{"formula": "ZrRh4Zn2Sn intermetallic", "sg": "No. 123", "xc": "DFT (r2SCAN)", "ρλ figure of merit along the worst transport axis [×10⁻¹⁶ Ω m²]": 35.7}
{"formula": "Zr6CN2", "sg": "No. 162", "xc": "DFT (r2SCAN)", "ρλ figure of merit along the worst transport axis [×10⁻¹⁶ Ω m²]": 21.5, "transport spin polarization [%]": 36}